PBE0-D3(BJ) on r2SCAN+rVV10 geometries predicts that the reaction Si-O + H2 → Si-H + H-O of one molecule with one Si-O bond in non-crystalline Si4O5N2 (at a typical Si–O–Si linkage of 139°, breaking bond 1.65 Å, target Si bonded to 2 O and 2 N, leaving O to 2 Si) (remark: not checked against measurements; a learned potential made the glass) has an energy of the molecule beside the bond before it reacts (relative to the free gas and the empty glass) of 0.10 eV.
r2SCAN predicts that a pair made of substitutional scandium on the gallium site and the beryllium interstitial in wurtzite GaN (in the q = +2 charge state) (remark: such values missed their lab check, which had only other elements) has an initial-state Ga 2p binding-energy shift from the perfect crystal (mean over 2 atoms 2.0 Å from the defect's centre) of 1.37 eV, an initial-state Ga 2p binding-energy shift from the perfect crystal (one atom 2.2 Å from the defect's centre) of 1.04 eV, an initial-state Ga 2p binding-energy shift from the perfect crystal (mean over 2 atoms 3.8 Å from the defect's centre) of 1.00 eV and an initial-state Ga 2p binding-energy shift from the perfect crystal (one atom 3.9 Å from the defect's centre) of 1.35 eV.
DD-PBE0 on HSE06 geometries gives Ge on Si's site next to interstitial Cu in α-quartz SiO2 (space group P3221) (charge 0, spin 1/2, about C1 symmetry, nucleus: Ge with 4 O at 1.76 to 2.09 Å and 1 Cu at 2.33 Å, part of the defect, 2.33 Å from the atom with the most spin) (remark: this charge is never the stable one; the isotropic part lacks core polarization) an isotropic ⁷³Ge hyperfine coupling a of -469 MHz and an axial ⁷³Ge hyperfine coupling b (A∥ = a + 2b) of -11.9 MHz.
HSE06 ΔSCF on r2SCAN+rVV10 geometries gives a C atom (bonded to 2 H, C and S) of intact adsorbed BuSH on fluorinated m-HfO2(-111) at a coverage of 18.3 F atoms nm⁻² (surface coverage 0.76 nm⁻²) (remark: not checked against measurements; the surface is metastable, as it has a lower form; a bond of the surface opens) a core-level C 1s binding-energy shift (relative to C bonded to 2 H, C and S in gaseous BuSH) of 0.01 eV.
PBEsol on rescaled r2SCAN geometries gives the V_C–Ar complex in TiC (space group No. 225) (remark: not checked against measurements; the lowest interstitial has a host atom off its site, which may take a high barrier to reach) a log10 of the vacancies per host atom needed to trap half of the Ar (100 °C) of -47.2, a log10 of the vacancies per host atom needed to trap half of the Ar (400 °C) of -25.6 and a log10 of the vacancies per host atom needed to trap half of the Ar (800 °C) of -15.6.
transition-state theory on PBE0-D3(BJ) on r2SCAN+rVV10 geometries predicts that one Ar atom in non-crystalline Na2Si2O5 (remark: not checked against measurements; a learned potential made the glass; uncertain by an order of magnitude or more; a real film may be far more permeable) has a log10 of the permeability in mol/(m s Pa) (dilute gas, 25 °C, median over 5 cells) of -42.5, a log10 of the permeability in mol/(m s Pa) (dilute gas, 200 °C, median over 5 cells) of -31.9 and a log10 of the permeability in mol/(m s Pa) (dilute gas, 400 °C, median over 5 cells) of -26.6.
HSE06 predicts that interstitial hydrogen near the interfaces of a HfO2/SiO2 bilayer dielectric on Si(110) (1.2 Å into the Si from interface 1, the upper (110) face of Si against SiO2, bonded to 1 O at charge +1, bonded to 1 Si at charge -1) (remark: one site in one model; its depth differs with its charge) has a net spin moment (charge state -1) of 0.00 μB, a length of the H atom's shortest bond, to Si (charge state -1) of 1.507 Å and an intrinsic atomic orbital (IAO) charge of the H atom (charge state -1) of -0.17 e.
LAK on r2SCAN geometries gives an In atom (bonded to 6 O; to 5 O without the defect; 3.99 Å from the defect) at an O vacancy holding one H (charge -1; as H on metal; the missing O was bonded to 3 In and 1 Ga; nearest metals In at 2.1 Å, In at 2.2 Å, Ga at 2.5 Å, In at 2.7 Å and In at 3.6 Å) in amorphous InGaO_x (In/Ga = 3/1) (remark: such values missed their lab check, which had only other elements; a learned potential made the glass; it may ionize in a larger cell; metals trap two of the electrons, and in HSE06 such forms are almost never as stable as charge +1) a quadrupole coupling C_Q of ¹¹⁵In of -214 MHz.
r2SCAN+rVV10 predicts that one Cs atom on a substrate-free 1T-HfSe2 single layer with an isolated Se vacancy in the upper atomic plane of Se (where the adatom comes to rest after approaching the upper face) (remark: this method missed its lab check) has a height above the sheet's mid-plane of 3.30 Å.
rev-vdW-DF2 predicts that I atom transfer from adsorbed Al(CH2CHCH2)I2 to the Al-terminated Ni2Al3(10-11) surface, leaving Al(CH2CHCH2)I* has a Al-I distance in the transition state (breaking bond) of 3.17 Å, a magnitude of the transition state's imaginary frequency (rigid slab) of 89 cm-1, a net Bader charge on the adsorbate in the transition state of -1.52 e and a zero-point correction to the forward barrier of 0.02 eV.
r2SCAN on r2SCAN+rVV10 geometries predicts that reacted AlEt3 (split into C4H10Al (on Ge) and C2H5 (on Ge)) on clean Ge(100)-p(2×2) surface with asymmetric dimers (surface coverage 0.78 nm⁻²) (remark: other products may be lower) has a shift of the vacuum level by the adsorbate (relative to the adsorbate-free surface) of -0.51 eV.
r2SCAN gives a Zn atom (bonded to 4 O at 1.96 to 1.99 Å) in amorphous GaZnO_x (Ga/Zn = 1/5) (pristine structure from quench run 3) (remark: such values missed their lab check; a learned potential made the glass) a quadrupole coupling C_Q of ⁶⁷Zn of 30.8 MHz and a field-gradient asymmetry η of 0.16.
rev-vdW-DF2 gives the reaction AlH(Cp)* → AlH* + (Cp)* on Al-terminated D023-ZrAl3(110) (remark: this method puts whole depositions too far uphill) a reaction energy (each species adsorbed separately) of 0.21 eV.
r2SCAN gives a regular Al–O bond near the Al2O3/Ge(001) interface (0.9 Å into the amorphous Al2O3 from interface 1, the upper (001) face of Ge against Al2O3, total charge 0, reaction: Al-O + HF → Al-F + H-O) (remark: one path at one site in one model; a route with other bond changes is lower; not checked against measurements) an energy of the transition state relative to the neutral site alone and HF in the gas of 0.53 eV.
ωB97M-V/SMD//B3LYP-D4 predicts that Ge–H cleavage of Ge(GeH3)3-H by NH2O⁻ (germanium cluster model, aqueous) (3 additional explicit water molecules, 1 M etchant, direct pathway without adduct formation) (remark: this method missed its lab check; ωB97M-V's barriers for Ge and SiGe are far above those from measured etch rates) has a gas-phase electronic part of the Gibbs energy barrier at 25 °C of 49.4 kJ/mol, a continuum solvation part of the Gibbs energy barrier at 25 °C of 34.4 kJ/mol, a zero-point part of the Gibbs energy barrier at 25 °C of -10.2 kJ/mol, a thermal enthalpy part of the Gibbs energy barrier at 25 °C of 5.1 kJ/mol and an entropic (-TΔS) part of the Gibbs energy barrier at 25 °C of 44.0 kJ/mol.
r2SCAN on HSE06 geometries gives a pair made of substitutional magnesium on the silicon site and substitutional sulfur on the carbon site in 4H-SiC (4H polytype, charge +1, spin 1/2, on the quasi-cubic site of C and the quasi-cubic site of Si, about C1 symmetry, nucleus: Si with 4 C at 1.85 to 1.89 Å, 1.85 Å from the atom with the most spin) a net spin on the atom (in its Voronoi cell) of 0.002 electrons.